Formula	Space group	System	Method	Volume [Å³/atom]
rhombohedral SnMgTe2	R-3m	at 0.5 GPa	HSE	28.9
monoclinic In2ScTe2S2	Cm	-	r²SCAN	27.1